DFT results

r2SCAN+rVV10 predicts that tetragonal (P42/nmc) ZrO2 with S on 6.25% of the anion sites (fully relaxed Zr32O60S4 supercell) (remark: the tetragonal cell is distorted, and is tetragonal only on average) has an average Born effective charge of Zr of 5.38 e, an average Born effective charge of O of -2.73 e and an average Born effective charge of S of -1.99 e.
r2SCAN+rVV10 gives the tetragonal polymorph of HfO2 (P42/nmc) with 50% of its cations replaced by Zr so that one cation plane normal to the polar phase's a axis is filled before the adjacent one is started (fully relaxed Hf16Zr16O64 supercell) an average Born effective charge of Zr of 5.40 e, an average Born effective charge of Hf of 5.32 e and an average Born effective charge of O of -2.68 e.
r2SCAN+rVV10 gives tetragonal P42/nmc ZrO2 (coherent with the (011) plane of the polar phase at 0% biaxial strain, in its own most stable orientation) an average Born effective charge of Zr of 5.43 e and an average Born effective charge of O of -2.72 e.
r2SCAN+rVV10 predicts that tetragonal (P42/nmc) ZrO2 with uncompensated vacancies on 4.69% of the O sites (stress-free, Zr32O61 cell) has an average Born effective charge of Zr of 5.31 e and an average Born effective charge of O of -2.78 e.
r2SCAN+rVV10 gives monoclinic (P21/c) ZrO2 with N on 3.12% of the anion sites and compensating vacancies on 1.56% of the O sites (clamped to the polar phase's (111) plane at 0% biaxial strain, in its own lowest orientation, Zr32O61N2 cell) (remark: the monoclinic phase is strongly distorted) an average Born effective charge of Zr of 5.33 e, an average Born effective charge of N of -3.25 e and an average Born effective charge of O of -2.69 e.
r2SCAN+rVV10 predicts that monoclinic (P21/c) HfO2 with Zr on 75% of the cation sites, with the dopants filling adjacent cation planes in turn, normal to the polar phase's b axis (stress-free, Zr24Hf8O64 cell) has an average Born effective charge of Zr of 5.27 e, an average Born effective charge of Hf of 5.23 e and an average Born effective charge of O of -2.63 e.
r2SCAN+rVV10 predicts that undoped tetragonal ZrO2 (P42/nmc) with charge-uncompensated vacancies on 3.12% of O sites (in-plane lattice fixed to that of the (001)-oriented polar phase under 0% biaxial strain, own lowest-energy orientation, Zr32O62 supercell) has an average Born effective charge of Zr of 5.33 e and an average Born effective charge of O of -2.75 e.
r2SCAN+rVV10 gives monoclinic (P21/c) ZrO2 with uncompensated vacancies on 1.56% of the O sites (stress-free, Zr32O63 cell) an average Born effective charge of Zr of 5.26 e and an average Born effective charge of O of -2.67 e.